Calculated properties

Within RPBE on rescaled r2SCAN geometries, the substitutional Ti-Ti pair on Co sites in Co (Fm-3m, #225) (supercell with 108 lattice sites) (remark: not checked against measurements; only an order of magnitude, with no vibrational entropy) is found to have a log10 of the equilibrium pairing constant (the pairs' concentration over the product of the lone atoms', all per host atom, in dilute solution at 100 °C) of 1.6 and a log10 of the equilibrium pairing constant (the pairs' concentration over the product of the lone atoms', all per host atom, in dilute solution at 400 °C) of 1.3.

Within RPBE on rescaled r2SCAN geometries, the complex of an interstitial C atom and a substitutional P_Ru defect in Ru (P63/mmc, #194) (supercell with 96 lattice sites) (remark: not checked against measurements; the interaction reaches far, so further shells and periodic images may matter; only an order of magnitude, with no vibrational entropy) is found to have a log10 of the equilibrium pairing constant (the pairs' concentration over the product of the lone atoms', all per host atom, in dilute solution at 100 °C) of 5.1 and a log10 of the equilibrium pairing constant (the pairs' concentration over the product of the lone atoms', all per host atom, in dilute solution at 400 °C) of 3.2.

The defect complex of Mn_Al with off-centre C_Ni in NiAl (Pm-3m, #221) (CsCl prototype, 108 atoms in the defect-free supercell) was studied in r2SCAN meta-GGA (remark: not checked against measurements; the lone C has another site of nearly the same energy; may include binding to the vacancy beside C; only an order of magnitude, with no vibrational entropy), where its log10 of the equilibrium pairing constant (the pairs' concentration over the product of the lone atoms', all per host atom, in dilute solution at 100 °C) equals 9.1 and its log10 of the equilibrium pairing constant (the pairs' concentration over the product of the lone atoms', all per host atom, in dilute solution at 400 °C) equals 5.5.

Interstitial N paired with Ta substituting for Mo in Mo (Im-3m, #229) (supercell with 108 lattice sites) was studied in r2SCAN meta-GGA (remark: not checked against measurements; only an order of magnitude, with no vibrational entropy), where its log10 of the equilibrium pairing constant (the pairs' concentration over the product of the lone atoms', all per host atom, in dilute solution at 100 °C) equals 4.0 and its log10 of the equilibrium pairing constant (the pairs' concentration over the product of the lone atoms', all per host atom, in dilute solution at 400 °C) equals 2.5.

Within PBEsol on rescaled r2SCAN geometries, the O-O pair (O off-centre on a vacant Ni site) in NiSi (Pnma) (MnP type structure, 96-site supercell) (remark: not checked against measurements; may include binding to the vacancy beside O; the two sharing one site, which wasn't tried, may be lower; only an order of magnitude, with no vibrational entropy) is found to have a log10 of the equilibrium pairing constant (the pairs' concentration over the product of the lone atoms', all per host atom, in dilute solution at 100 °C) of 21.0 and a log10 of the equilibrium pairing constant (the pairs' concentration over the product of the lone atoms', all per host atom, in dilute solution at 400 °C) of 11.9.

Within PBEsol on rescaled r2SCAN geometries, the complex of substitutional Ru_Ir with off-centre O_Ir in Ir (Fm-3m, #225) (supercell with 108 lattice sites) (remark: not checked against measurements; may include binding to the vacancy beside O; only an order of magnitude, with no vibrational entropy) is found to have a log10 of the equilibrium pairing constant (the pairs' concentration over the product of the lone atoms', all per host atom, in dilute solution at 100 °C) of 3.7 and a log10 of the equilibrium pairing constant (the pairs' concentration over the product of the lone atoms', all per host atom, in dilute solution at 400 °C) of 2.3.